Calculated properties

Crystal & Symmetry & System & experiment & Method & Remark & Result \\
\hline
GaNi$_3$ & #139 & - & GaNi3 (Cu3Au type, Pm-3m): band gap = 0 eV (a metal, no gap) & AM05 & - & computed bandgap 0.0 eV \\
AuLiH$_2$S$_2$ & #6 & - & - & r2SCAN & - & conduction-band effective mass 0.29 m₀ \\
MnFe2Ni8 & C2/m & +1.2% uniaxial strain along [100] & - & PBEsol & - & unit-cell edge length a 12.74 Å; unit-cell parameter b 3.479 Å; cell length c 5.538 Å; density ρ 8.924 g/cm³; mean distance to the closest neighbouring atom 2.449 Å; d$_{min}$(Fe–first shell) 2.438 Å \\
Sc6MoO12 & R-3 & - & - & HSE06 & - & computed minimum vertical band gap 4.071 eV; Hill-averaged shear modulus G$_H$ 81.28 GPa; Hill Young's modulus E$_H$ 211.9 GPa; elastic constant C$_{11}$ 271.9 GPa; elastic constant C$_{12}$ 137.7 GPa; elastic constant C$_{13}$ 119.2 GPa \\
ZnCuIrCo & #216 & - & - & PBEsol+SOC & - & DOS near E$_F$ (about ±0.2 eV) 0.743 states/eV per atom; largest on-site spin moment 1.656 μB; maximum absolute site-resolved orbital moment m$_{orb}$ 0.106 μB \\
AlAgNiTi & #216 & - & - & vdW-DF3-opt1 & - & DOS near E$_F$ (about ±0.2 eV) 0.572 states/eV per atom; Fermi-surface average of v$_F$ 2.266 10⁵ m/s \\
Co3Al4 & I4/mmm & - & - & HSE06 & - & DOS near E$_F$ (about ±0.2 eV) 0.117 states/eV per atom; spin polarization near the Fermi level 14.21 %; largest on-site spin moment 1.746 μB \\
KHgCl3 & Pm-3m & - & - & LDA & without LO-TO splitting & highest Γ-point phonon frequency 264 cm-1 \\
Ti$_3$Si$_5$C$_8$ & #156 & - & - & AM05 & - & m$_h$* (harmonic average over directions) 0.523 m₀ \\
Sn$_3$Ge$_7$Si$_2$ & #8 & - & - & r2SCAN & - & ΔE$_f$ 0.1 eV atom⁻¹ \\
SnZnCu$_2$S$_4$ & #31 & - & - & HSE06 & - & computed minimum vertical band gap 1.395 eV; m$_h$* (harmonic average over directions) 0.522 m₀ \\
CoTi$_3$Hf$_3$SeS & #174 & - & - & r2SCAN & - & volume per atom 16 Å^3/atom \\